O loss from CH₃C(O)₂CHC(CH₃)O* to give acac* + O* on Ir(100), acac: acetylacetonate
functional: optB88-vdW//rev-vdW-DF2
remark: not checked against measurements
reaction energy (each species adsorbed separately): -0.34 eV